DFT results

Calculations on the (100) surface of LaIrZn in Pnma (10.6 Å film) with HSE03 yield a density of states within about 0.2 eV of the Fermi energy of 0.482 states/eV per atom. With HISS, we obtain for RhSn4 in I41/acd a computed band-gap energy of 0.00 eV. With MACE-MPA-0 (machine-learned potential), we obtain for ScAg3As2O7N in P1 (intermediate pair) (remark: doubtful: the cells may differ in a second way, such as a distortion that only some of them made, so their differences needn't come from the stated change) an E_int of the pair (< 0 for attraction) of -0.575 eV. Calculations on a neutral In vacancy (site 6 of 8) in In8As3Sb5 in R3m (48-atom cell) with GGA-PBEsol (remark: doubtful) yield a cell spin magnetic moment of 0.399 μ_B and a max. atomic spin moment ms of 0.037 μ_B.